Relaxed structures from a DFT study of these cases:
- the sublimation Os2(C5Me5)2H4(s) → Os2(C5Me5)2H4(g); molecular crystal
- the sublimation 1/2 Os2(C5Me5)2H4(s) → OsC10H17(g); molecular crystal
- gaseous Os2(C5Me5)2H4 in the saturated vapor over solid Os2(C5Me5)2H4; molecular crystal
- gaseous OsC10H17 in the saturated vapor over solid Os2(C5Me5)2H4; molecular crystal
- gaseous OsC10H17, the monomer of Os2(C5Me5)2H4

They can include metastable forms, forms that only their symmetry keeps from distorting, and reference structures, such as a clean host or a free molecule. Many lattices were held, and may come from another functional.

The crystal (OsC10H17), relaxed in rev-vdW-DF2 with the lattice free:
{"group": "P2/c", "cell": {"a": 10.076, "b": 8.484, "c": 12.196, "beta": 109.17}, "sites": [["C", "4g", 0.0803, 0.3523, 0.5963], ["C", "4g", 0.1334, 0.0129, 0.1633], ["C", "4g", 0.1639, 0.2893, 0.7128], ["C", "4g", 0.1899, 0.1242, 0.742], ["C", "4g", 0.22, 0.4445, 0.3275], ["C", "4g", 0.226, 0.3803, 0.8171], ["C", "4g", 0.2688, 0.1141, 0.8651], ["C", "4g", 0.2906, 0.2728, 0.9111], ["C", "4g", 0.3081, 0.0359, 0.4319], ["C", "4g", 0.3592, 0.3173, 0.0357], ["H", "2f", 0.5, 0.082, 0.75], ["H", "2f", 0.5, 0.4032, 0.75], ["H", "4g", 0.0304, 0.0508, 0.1683], ["H", "4g", 0.0331, 0.3495, 0.9152], ["H", "4g", 0.097, 0.2821, 0.526], ["H", "4g", 0.1098, 0.4747, 0.5855], ["H", "4g", 0.1185, 0.0165, 0.5723], ["H", "4g", 0.1201, 0.4077, 0.3393], ["H", "4g", 0.2054, 0.1143, 0.1871], ["H", "4g", 0.2163, 0.0892, 0.4483], ["H", "4g", 0.2268, 0.3852, 0.2492], ["H", "4g", 0.2796, 0.3274, 0.0799], ["H", "4g", 0.3063, 0.4006, 0.4025], ["H", "4g", 0.3477, 0.1234, 0.3836], ["H", "4g", 0.3893, 0.0188, 0.5169], ["H", "4g", 0.4135, 0.4317, 0.0458], ["H", "4g", 0.4228, 0.2458, 0.6356], ["H", "4g", 0.4358, 0.2278, 0.0828], ["Os", "4g", 0.3909, 0.2415, 0.7748]]}

A free molecule (20 C, 34 H and 2 Os atoms), relaxed in rev-vdW-DF2:
56
pbc="F F F"
H -1.141 -4.482 -2.249
H -2.039 -2.952 -2.08
H -0.467 -2.967 -2.901
H 2.41 -4.272 -1.741
H 3.04 -2.658 -1.33
H 1.775 -2.826 -2.564
H -2.745 -4.23 0.966
H -3.059 -2.793 -0.038
H -2.763 -2.607 1.7
H 3.01 -3.894 1.788
H 2.618 -2.293 2.462
H 3.407 -2.417 0.877
H -0.175 -3.865 3.461
H -1.128 -2.373 3.271
H 0.626 -2.275 3.519
H -3.37 3.873 -0.301
H -3.281 2.461 0.782
H -3.362 2.224 -0.973
H -1.14 4.444 2.459
H -0.155 3.047 2.961
H -1.858 2.815 2.517
H -1.395 3.672 -3.307
H -2.11 2.096 -2.884
H -0.457 2.173 -3.521
H 2.216 4.599 1.166
H 2.914 3.039 0.665
H 1.94 3.138 2.146
H 2.058 4.119 -2.397
H 1.727 2.454 -2.932
H 2.825 2.741 -1.569
H -0.651 0.079 1.193
H 1.198 0.162 0.677
H 0.702 -0.072 -1.164
H -1.154 -0.156 -0.652
C -1.034 -3.398 -2.063
C 2.13 -3.213 -1.598
C -2.466 -3.173 0.806
C 2.656 -2.879 1.533
C -0.17 -2.85 3.024
C -2.94 2.862 -0.184
C -0.944 3.373 2.268
C -1.18 2.681 -2.867
C 2.03 3.511 1.116
C 1.897 3.083 -2.048
C -0.351 -3.144 -0.756
C 1.079 -3.083 -0.541
C -1 -3.038 0.541
C 1.316 -2.94 0.872
C 0.041 -2.91 1.544
C -1.447 2.902 -0.26
C -0.545 3.155 0.844
C -0.65 2.815 -1.474
C 0.795 3.225 0.322
C 0.738 3.015 -1.104
Os 0.105 -1.218 0.144
Os -0.072 1.222 -0.125

A free molecule (20 C, 34 H and 2 Os atoms), relaxed in rev-vdW-DF2:
56
pbc="F F F"
H 1.678 -3.445 3.537
H 0.459 -3.595 2.248
H 2.124 -3.138 1.84
H 3.946 -0.624 3.125
H 3.631 0.377 1.686
H 3.509 -1.39 1.577
H -1.557 -2.794 2.914
H -2.446 -1.319 3.338
H -1.506 -2.176 4.584
H 2.15 2.348 4.003
H 0.959 2.909 2.803
H 2.527 2.279 2.264
H -1.235 1.426 4.868
H -2.282 0.938 3.511
H -1.176 2.312 3.323
H -0.882 -2.354 -4.637
H -1.858 -2.651 -3.178
H -0.099 -2.862 -3.121
H -3.875 0.58 -2.655
H -3.514 -1.129 -2.975
H -3.508 0.045 -4.313
H 2.186 -0.713 -4.154
H 1.884 -1.776 -2.755
H 2.628 -0.185 -2.511
H -2.058 3.225 -3.613
H -1.429 3.451 -1.962
H -2.965 2.601 -2.214
H 0.845 3.169 -1.845
H 1.436 2.857 -3.497
H 2.166 2.016 -2.107
H -2.16 -0.325 -0.7
H -0.86 1.066 0.384
H 1.106 0.236 -0.179
H -0.367 -1.392 -0.057
C 1.325 -3.009 2.584
C 3.311 -0.525 2.226
C -1.517 -1.877 3.52
C 1.724 2.144 3.003
C -1.281 1.313 3.769
C -0.904 -2.242 -3.538
C -3.249 -0.099 -3.249
C 1.873 -0.73 -3.094
C -1.955 2.747 -2.622
C 1.218 2.387 -2.521
C 0.972 -1.566 2.757
C 1.866 -0.447 2.603
C -0.314 -1.055 3.183
C 1.145 0.768 2.932
C -0.212 0.387 3.282
C -0.742 -0.809 -3.144
C -1.792 0.168 -3.037
C 0.514 -0.123 -2.935
C -1.218 1.451 -2.728
C 0.218 1.284 -2.676
Os 0.175 -0.189 1.227
Os -0.615 0.058 -1.074

A free molecule (20 C, 34 H and 2 Os atoms), relaxed in rev-vdW-DF2:
56
pbc="F F F"
H -0.133 3.585 3.637
H -1.276 2.288 3.212
H 0.409 1.89 3.592
H 3.163 3.255 2.26
H 3.442 1.847 1.206
H 2.484 1.666 2.688
H -2.686 2.868 1.522
H -2.779 3.262 -0.204
H -2.388 4.538 0.977
H 2.974 4.091 -1.271
H 2.231 2.832 -2.288
H 3.336 2.372 -0.978
H -0.436 4.862 -2.06
H -1.557 3.478 -2.103
H 0.073 3.317 -2.785
H -3.183 -4.121 0.778
H -3.662 -2.65 -0.106
H -3.019 -2.52 1.542
H -1.702 -2.813 -3.412
H -3.074 -2.784 -2.284
H -2.265 -4.325 -2.659
H -0.245 -3.885 2.704
H -1.09 -2.317 2.763
H 0.68 -2.363 2.673
H 1.293 -4.213 -2.896
H 2.044 -2.622 -2.622
H 0.55 -2.741 -3.569
H 2.876 -2.402 -0.498
H 2.614 -3.945 0.353
H 2.444 -2.399 1.221
H -1.404 -0.675 -1.683
H 0.576 0.16 -1.309
H 0.734 -0.194 0.855
H -1.372 0.194 0.327
C -0.237 2.627 3.095
C 2.699 2.341 1.848
C -2.231 3.473 0.725
C 2.539 3.075 -1.262
C -0.504 3.763 -1.962
C -2.92 -3.064 0.592
C -2.098 -3.247 -2.484
C -0.239 -2.85 2.317
C 1.082 -3.147 -2.697
C 2.26 -2.902 0.262
C 0.123 2.78 1.652
C 1.456 2.672 1.087
C -0.774 3.167 0.579
C 1.385 2.998 -0.315
C 0.007 3.312 -0.632
C -1.534 -2.947 0.044
C -1.154 -3.056 -1.34
C -0.318 -2.843 0.822
C 0.279 -2.985 -1.446
C 0.81 -2.867 -0.105
Os 0.112 1.245 0.103
Os -0.394 -1.08 -0.463

A free molecule (10 C, 17 H and 1 Os atoms, net moment 1 μB), relaxed in rev-vdW-DF2:
28
pbc="F F F"
H -3.104 -1.136 -0.172
H -2.211 -1.831 -1.55
H -2.086 -2.583 0.051
H -1.096 -1.176 2.998
H 0.557 -1.779 2.749
H -0.81 -2.573 1.936
H -2.007 1.409 -2.144
H -1.417 -0.104 -2.881
H -0.396 1.349 -2.909
H 1.168 1.505 2.792
H 2.52 1.328 1.649
H 2 -0.059 2.633
H 0.647 3.257 -0.279
H 1.211 2.448 -1.761
H 2.21 2.404 -0.297
H 1.835 -0.314 -2.001
H 1.39 -2.378 -1.646
C -2.156 -1.62 -0.473
C -0.405 -1.6 2.246
C -1.113 0.779 -2.301
C 1.644 0.816 2.07
C 1.175 2.367 -0.666
C -0.989 -0.741 -0.159
C -0.256 -0.672 1.084
C -0.518 0.379 -0.993
C 0.677 0.425 1.002
C 0.484 1.112 -0.237
Os 1.043 -1.013 -0.742

A free molecule (10 C, 17 H and 1 Os atoms, net moment 1 μB), relaxed in rev-vdW-DF2:
28
pbc="F F F"
H -2.573 1.701 -1.114
H -3.144 1.016 0.426
H -2.138 2.487 0.414
H -2.409 -1.563 -1.661
H -1.005 -1.462 -2.754
H -2.054 -0.046 -2.521
H -0.388 1.182 3.091
H -0.5 2.586 1.998
H 1.088 1.922 2.424
H 0.593 -3.28 -0.409
H 2.105 -2.405 -0.75
H 0.831 -2.482 -1.982
H 2.583 0.234 1.962
H 2.87 -1.228 0.992
H 1.832 -1.308 2.438
H 1.924 0.313 -2.01
H 0.753 2.688 -0.947
C -2.29 1.513 -0.069
C -1.594 -0.905 -2.013
C 0.048 1.654 2.191
C 1.017 -2.387 -0.903
C 2.115 -0.681 1.572
C -1.061 0.666 0.018
C -0.748 -0.461 -0.866
C -0.025 0.729 1.019
C 0.402 -1.145 -0.345
C 0.917 -0.361 0.743
Os 0.849 1.02 -0.942
